Formula	Space group	Theory	Remark	Result
AgInTeS	Cc	r2SCAN + SOC	The undoped crystal's own electrons and holes change the coefficient by 10 μV/K or more up to 10¹⁹ per cm³ at 900 K, and the second set's often at heavier doping and lower temperature too. Those values, of which some even have their sign reversed, hang on the gap, and on giving electrons and holes the same relaxation time. r2SCAN usually makes a gap too narrow. HSE06 gives these bands a gap of 1.09 eV	undoped Seebeck coefficient α at 600 K (scattering rate ∝ DOS) -531 μV K⁻¹; undoped Seebeck coefficient α at 900 K (scattering rate ∝ DOS) -343 μV K⁻¹
KCd4As3	R-3m	r2SCAN + SOC	The undoped crystal's own electrons and holes change the coefficient by 10 μV/K or more up to 10¹⁹ per cm³ at 300 K, up to 10²⁰ at 600 K and up to 10²⁰ at 900 K, and the second set's often at heavier doping and lower temperature too. Those values, of which some even have their sign reversed, hang on the gap, and on giving electrons and holes the same relaxation time. r2SCAN usually makes a gap too narrow	undoped Seebeck coefficient α at 300 K (scattering rate ∝ DOS) -152 μV K⁻¹; undoped Seebeck coefficient α at 600 K (scattering rate ∝ DOS) -139 μV K⁻¹; undoped Seebeck coefficient α at 900 K (scattering rate ∝ DOS) -117 μV K⁻¹